Simulation summary

* CsF2Rb [P4/mmm, no. 123]: PBE+D3(BJ) energy relative to the composition-weighted average of RbF and CsF in their Fm-3m forms 11.13 meV/atom